- zinc-blende boron nitride, Sn_i diffusion, +2 charge state: RPA+ on r²SCAN's orbitals (remark: this method missed its lab check) 3D migration barrier 7.05 eV
- Ag5(PO4)Se in P4/nmm, #129, V_Ag, site 2c at 0.25 0.25 0.03, in the growth that favours it most: r²SCAN with HSE06 band edges defect formation energy of the 0 charge state for E_F at the valence band edge 1.21 eV, defect formation energy of the -1 charge state for E_F at the valence band edge 1.27 eV
- Ba2ZnSb2 in Ibam, #72, V_Ba, in the growth that favours it most: r²SCAN+rVV10 with HSE06 band edges defect formation energy at mid-gap 1.24 eV
- Cu2VO3(PO4) in Cm, #8, (0 1 0) facet, top layer Cu, then 2 O: r²SCAN energy of occupied surface states above the valence band maximum 0.16 eV, surface LUMO depth below the bulk conduction band minimum 0.15 eV, isotropic surface stress f (tensile positive) -0.4 N/m